## CdSnF6 (space group R-3)
HSE06@PBE results
calculated largest Eg near the Fermi energy: 5.930 eV
calculated energy separation between the highest filled and lowest empty states: 5.930 eV

## HfSnSSe3 (space group P3m1), neutral Se monovacancy (VSe) (site 2 of 3), simulation box of 24 atoms
r2SCAN+D3(BJ) results
calculated largest Eg near the Fermi energy: 0.640 eV
calculated energy separation between the highest filled and lowest empty states: 0.640 eV

## Sc2Ge2Te5 (space group P-3m1)
LDA results
calculated largest Eg near the Fermi energy: 0.610 eV
calculated energy separation between the highest filled and lowest empty states: 0.610 eV

## MgAgAs-type ScAuSn, Ag-for-Au substitution (AgAu), 1 in every 16 substituted
HSE06 results
calculated largest Eg near the Fermi energy: 0.293 eV
calculated energy separation between the highest filled and lowest empty states: 0.293 eV